Ba7RhTa16O48 [P-31m] by r2SCANh -> density 7.18 g/cm3, decomposition energy (negative if stable) 58 meV/atom
delafossite copper aluminum oxide [R-3m, #166] by an optimally tuned hybrid (PBE-based, with a spin-orbit correction) -> calculated optimally tuned hybrid-functional separation between the lowest direct gap and the fundamental gap 0.42 eV
cadmium orthoborate (Cd3(BO3)2) [P-1, #2], (101)-oriented surface by r2SCAN+rVV10 -> surface energy per unit area 0.84 J m-2
HgCd2S3 [Cc, #9] by r2SCAN+rVV10 -> shear modulus G 15 GPa, Young's modulus E 42 GPa
Hf7WO16 [Fm-3m, #225] by r2SCAN -> max. atomic moment 1.08 μ_B, saturation magnetic polarisation Js 0.00 T, energy of the lowest non-ferromagnetic order relative to the ferromagnetic state -4 meV per magnetic atom
ErBiO3 [R3c, #161] by HSE06 (remark: 4f levels left out) -> calculated direct gap Eg^dir 4.41 eV, calculated Eg (with SOC) 3.78 eV
CuGe2P3(010) slab [Cc, #9] by the study of adsorption in HSE06+D4 (starting from r2SCAN's structures) -> O adsorption energy (HSE06+D4) 0.60 eV, S adsorption energy (HSE06+D4) -0.14 eV, ΔE_O* − ΔE_S* at the HSE06-D4 level 0.74 eV
Cd5ZnO6 [C2/m, #12], H in an interstitial position by a hydrogen-like model (on r2SCAN's band mass) (remark: a hydrogen-like estimate) -> donor transition level below the conduction band minimum 0.00 eV, deepest defect level measured from the nearest band edge 0.00 eV
Sr8Bi11TaO38 [P2, #3] by r2SCAN -> cell volume per atom 15.8 Å^3/atom
FeCrTeO6 [P4_2nm, #102] by r2SCAN+rVV10 -> cell volume per atom 10.5 Å^3/atom
CrBr2Cl [C2/m, #12] by HSE06 -> calculated direct gap Eg^dir 3.08 eV
NiAuSn2 [P-3m1], (01-11) surface, no spin by LDA -> workfunction 4.77 eV